Computed values

[DFT-HSE06] Cs2F3H3NaY (R3m): theoretical band gap = 5.23 eV
[DFT-r2SCAN] O5Sb2 (Pnma): bulk modulus = 151 GPa
[DFT-r2SCAN] Hf3InPbB4 (P3m1): shear modulus = 97 GPa, Young's modulus = 233 GPa
[DFT-r2SCAN] Hf5NaS8 (P2/m): volume = 20.8 Å³ per atom
[DFT-HSE06] FLa6NNd2O10 (P2/m) (remark: 4f levels left out): theoretical least direct gap = 3.69 eV, theoretical band gap with spin-orbit coupling = 3.44 eV
[DFT-r2SCAN] CCdTa2 (P-3m1): formation energy = -0.45 eV per atom
[vdW-DF3-opt2] Hg2I8Mo3 (P-1): volume = 33.9 Å³ per atom
[r²SCAN+U+rVV10] Cu15O16 (P-1): volume = 10.5 Å³ per atom
[DFT-r2SCAN] Sb2SiZr6 (P-62m): magnetic moment = 0.00 μB per atom
[r²SCAN+D4] 2H-S2Ta: shear modulus = 30 GPa, Young's modulus = 75 GPa
[r²SCAN+rVV10] Au2Cs2Sb3SnYb6 (P4mm) (remark: the magnetic order is undecided): magnetic moment = 0.02 μB per atom
[DFT-HSE06] As16B2Be7Si7 (P-4): theoretical band gap with spin-orbit coupling = 1.39 eV, density = 4.24 g/cm³, energy above competing phases = 42 meV/atom
[r²SCAN+U+rVV10] PbFe7(SO4)8(OH)7·H2O (P1): volume = 10.7 Å³ per atom
[DFT-r2SCAN] Er2SiO5 (C2/c): density = 7.35 g/cm³; vs expt.: density = 6.8 g/cm³
[DFT-r2SCAN] GeNbO6Sr2 (Fm-3m): formation energy = -2.73 eV per atom
[DFT (LDA)] MAB phase AlB2Mo2: shear modulus = 148 GPa, Young's modulus = 373 GPa